Computed values

NaCuS (space group P63/mmc)
functional: LDA
minimum optical phonon frequency ω_min at the Γ point (imaginary modes negative): 63.60 cm-1

Al₂InN₅Sc₂ (space group R3̄m, #166)
functional: PET-OMAD-S (machine-learned potential)
minimum optical phonon frequency ω_min at the Γ point (imaginary modes negative): 100.9 cm-1
mean phonon thermal conductivity κph at a temperature of 300 K: 10.21 W m⁻¹ K⁻¹
lattice thermal conductivity κ⊥ (normal to c) at 300 K: 11.96 W m⁻¹ K⁻¹
phonon thermal conductivity along the c-axis at 300 K: 6.735 W m⁻¹ K⁻¹
isotopically pure lattice thermal conductivity κ_pure at 300 K, averaged over x, y and z: 10.22 W m⁻¹ K⁻¹

Pt2Mo-type Ni₂V, +1.6% biaxial strain in the (010) plane, other dimensions held
functional: PBEsol
minimum optical phonon frequency ω_min at the Γ point (imaginary modes negative): 185.0 cm-1

Mg2Y2LuIn (space group P-3m1), +1.5% biaxial strain in the (0001) plane
functional: HSE06
minimum optical phonon frequency ω_min at the Γ point (imaginary modes negative): 76.25 cm-1

AlTa₂W (space group P4₂/mmc, #131)
functional: PBEsol
minimum optical phonon frequency ω_min at the Γ point (imaginary modes negative): -37.21 cm-1

Sr4In6O12Te (space group I-43m)
functional: MACE-MPA-0 (machine-learned potential)
minimum optical phonon frequency ω_min at the Γ point (imaginary modes negative): 25.69 cm-1

OTi₆ (space group P3̄1m, #162), +3.6% uniaxial strain along [0001]
functional: r2SCAN
minimum optical phonon frequency ω_min at the Γ point (imaginary modes negative): 145.2 cm-1

Ag₂S₃SeSnZn (space group P1, #1)
functional: PBEsol
minimum optical phonon frequency ω_min at the Γ point (imaginary modes negative): 25.92 cm-1

BP (space group P42/mnm)
functional: LDA
minimum optical phonon frequency ω_min at the Γ point (imaginary modes negative): 88.08 cm-1

Hg2Zn3S2Te3 (space group R3m), +3% shear strain between [1-100] and [11-20]
functional: r2SCAN
minimum optical phonon frequency ω_min at the Γ point (imaginary modes negative): 17.13 cm-1

Mg₃PbSe₄ (space group Pmmm, #47)
functional: PBEsol
minimum optical phonon frequency ω_min at the Γ point (imaginary modes negative): 46.92 cm-1

Sr2HfPtO6 (space group C2/m)
functional: PBEsol
remark: doubtful: two programs disagree under PBEsol
minimum optical phonon frequency ω_min at the Γ point (imaginary modes negative): 63.36 cm-1

cobalt metal (Co) (space group R3̄m, #166)
functional: HSE06
remark: doubtful: the run may have ended in a false, metastable or unconverged electronic or spin state
minimum optical phonon frequency ω_min at the Γ point (imaginary modes negative): 29.65 cm-1

Co₂InTa (space group Fm3̄m, #225)
functional: MACE-MPA-0 (machine-learned potential)
minimum optical phonon frequency ω_min at the Γ point (imaginary modes negative): 156.3 cm-1

Ge₂TaW (space group Pm, #6)
functional: HSE06
minimum optical phonon frequency ω_min at the Γ point (imaginary modes negative): 43.17 cm-1

MgTi₅ (space group P6̄m2, #187)
functional: PBEsol
minimum optical phonon frequency ω_min at the Γ point (imaginary modes negative): 41.18 cm-1